DFT results

At the r2SCAN with HSE06 band edges level, an interstitial Ar atom (Ar_{i}) in 4H-SiC (remark: the carriers may be the host's own; a lower state may be missing; such peaks were too low in GaN) shows an emission maximum assuming radiative hole capture by a center of charge 0 of 1.13 eV.

At the r2SCAN with HSE06 band edges level, Sb replacing Zr (SbZr) in Hf1 O4 Zr1 (P-1) (atomically ordered alloy) (remark: such peaks were too low in GaN; this method missed its lab check on levels) shows an emission maximum assuming radiative hole capture by a center of charge -1 of 1.95 eV.

According to r2SCAN with HSE06 band edges, an interstitial Co atom (Co_{i}) in cubic AlP (remark: a lower state may be missing; such peaks were too low in GaN) has an emission maximum assuming radiative hole capture by a center of charge 0 of 1.43 eV.

According to r2SCAN with HSE06 band edges, Pt replacing Si (PtSi) in alpha-Si3N4 (6c site, 4-fold coordinated by nitrogen, average site–N distance 1.74 Å) (remark: such peaks were too low in GaN) has an Eem (radiative e⁻ capture, initial charge 0) of 2.71 eV.